When Al_Rh in L12 Rh3Ta (with 8.33% aluminum) is calculated with r2SCAN meta-GGA, the mean dopant–neighbour distance over the 12 closest atoms is 2.748 Å and the relative change in volume per atom is 0.465 %. We ran DFT-LDA on HgZn2S3 (space group #1) and found that its mean atomic volume is 18.5 Å3/atom. We ran DFT (PBEsol) on V3Cu2 (space group I4/mmm) and found that its density of electronic states g(E) within roughly 0.2 eV on either side of the Fermi level is 0.725 states/eV per atom, its polycrystalline shear modulus in the Voigt-Reuss-Hill approximation is 73.48 GPa, its VRH Young's modulus is 195.4 GPa, its C11 is 269.4 GPa, its C12 is 168.5 GPa and its C13 is 134.6 GPa. When a (110) slab of TlHg (film thickness ~11 Å) is calculated with HSE06 hybrid DFT, the calculated band-gap energy is 0.00 eV. When Au8Sb (space group I4/mmm) is calculated with HSE06 hybrid DFT, the calculated band-gap energy is 0.00 eV. When Rh3Lu3Li2NaSb3 (space group #44) is calculated with AM05 (remark: doubtful), the hole effective mass (harmonic mean over directions) is 0.239 m_e. When a (001) slab of Ga2ZnSr (space group #63) (6.7 Å slab) is calculated with rev-vdW-DF2, the electron work function is 2.67 eV. When Pd8Sc (space group #12) is calculated with SOGGA, the density of electronic states g(E) within roughly 0.4 eV on either side of the Fermi level is 1.001 states/eV per atom. We ran r2SCAN meta-GGA on a (11-20) slab of ZnMn2C (roughly 8 angstroms thick, using the ordered phase's crystallographic axes, outermost manganese atoms replaced by copper) (remark: doubtful) and found that its electron work function is 4.56 eV. We ran r2SCAN meta-GGA on a (010) slab of Ir2CaB2 (roughly 9 Å in thickness, outermost Ca sites occupied by Gd) and found that its total magnetic moment per atom is 0.71 μB per atom. When Zn_La (q = 0) in Zn4AgLa2Ge3 (space group #115) (30-atom supercell, elemental reference states) is calculated with optB88-vdW (remark: doubtful: it includes the strain energy of another functional's geometry), the E_form is 3.50 eV. We ran mBEEF on a (010) slab of Ag2Sr2Ge (roughly 12 angstroms thick, using the ordered phase's crystallographic axes, outermost silver atoms replaced by gold) and found that its electron work function is 3.10 eV. When Mo2BC (space group Cmcm) is calculated with MACE-MPA-0 (machine-learned potential), the mean atomic volume is 10.4 Å3/atom. When a (010) slab of Cr2O3 (space group #71) (5.8 Å slab) is calculated with HSE06 hybrid DFT (remark: not the ground state), the IP is 5.58 eV. We ran HSE06 hybrid DFT on the (10-10) surface of Ti5Ta (space group P-62m) (8.7 Å film) (remark: doubtful: the cells may differ in a second way, such as a distortion that only some of them made, so their differences needn't come from the stated change) and found that its electron work function is 3.21 eV. When H_i (q = 0) in Al3Cu2NiIr2 (space group #35) (32-atom supercell, elemental reference states) is calculated with DFT (PBEsol), the E_form is 0.32 eV. When V_Rh (q = 0) (site 3 of 3) in AlGa3Rh4La2 (space group #115) (30-atom host supercell) is calculated with r²SCAN+D3(BJ)-ATM, the density of electronic states g(E) within roughly 0.4 eV on either side of the Fermi level is 0.534 states/eV per atom. When a (001) film of Ir2NiGe4 (about 11 Å thick (on the ordered crystal's own axes)) is calculated with DFT-LDA, the electron work function is 4.99 eV. We ran PET-OMat-S (machine-learned potential) on Al7Mg4Ge (space group #5) (dopants on mutually distant sites) and found that its pair interaction energy (negative = attractive) is -0.091 eV. When PdBaGeSi2 (space group #107) is calculated with DFT (PBEsol), the lowest optical-branch frequency at the BZ center (negative for an imaginary mode) is 111.8 cm-1. When C_i (q = 0) in Sc2Y2Ge2N (space group #139) (35-atom host supercell) is calculated with r2SCAN meta-GGA, the density of electronic states g(E) within roughly 0.4 eV on either side of the Fermi level is 0.476 states/eV per atom. We ran r2SCAN meta-GGA on HfWN (space group P3m1) and found that its density of electronic states g(E) within roughly 0.2 eV on either side of the Fermi level is 0.300 states/eV per atom and its average Fermi velocity is 6.497 10⁵ m/s. We ran DFT (PBEsol) on Co2CuFeLa4Ge8 (space group #8) and found that its theoretical density is 7.542 g cm⁻³, its average nearest-neighbor distance ⟨d_NN⟩ is 2.540 Å, its a is 8.525 Å, its b-axis lattice constant is 8.439 Å, its c is 8.676 Å and its lattice parameter β (conventional cell) is 104.2 °. We ran vdW-DF-C09 on Y_La (q = 0) (site 1 of 2) in Sc2Y2La2O9 (space group #8) (30-atom supercell, elemental reference states) (remark: doubtful: it includes the strain energy of another functional's geometry) and found that its E_form is -0.37 eV.